{"compound": "wurtzite GaN", "space_group": "P63mc", "system": "Pd on Ga's site, charge -1, spin 1, about Cs symmetry, nucleus: Ga with 4 N at 1.95 to 1.96 Å, 5.13 Å from the atom with the most spin", "method": "HSE06 hybrid DFT", "remark": "the isotropic part lacks core polarization", "principal ⁶⁹Ga hyperfine value (smallest in size) [MHz]": 7.05, "principal ⁶⁹Ga hyperfine value (middle in size) [MHz]": 7.06, "principal ⁶⁹Ga hyperfine value (largest in size) [MHz]": 9.35}
{"compound": "monoclinic gallium oxide", "system": "nearest-neighbor O(i)–Sn(Ga) pair, charge 0, spin 1/2, on the Ga site with 6 O at a mean 2.00 Å, about C1 symmetry, nucleus: Ga with 6 O at 1.93 to 2.10 Å, 2.77 Å from the atom with the most spin", "method": "HSE06 hybrid DFT", "remark": "this charge is never the stable one; the isotropic part lacks core polarization", "principal ⁶⁹Ga hyperfine value (smallest in size) [MHz]": -15.9, "principal ⁶⁹Ga hyperfine value (middle in size) [MHz]": -16.6, "principal ⁶⁹Ga hyperfine value (largest in size) [MHz]": -17.4}